At the r²SCAN level, an atomically thin sheet of CoO2 (+3.2% uniaxial strain in its plane, at right angles to a shortest lattice vector, other dimensions held) (remark: doubtful: the cells may be in different spin or electronic states, so their differences needn't come from the stated change) shows a maximum local spin moment of 0.966 μ_B.
At the PBEsol level, MnCr2O4 (F-43m) (+1% biaxial strain in the (001) plane) shows a maximum local spin moment of 3.813 μ_B, a strain energy of 1.443 meV/atom and an average of the two in-plane principal stresses (tension taken as positive) of 2.200 GPa.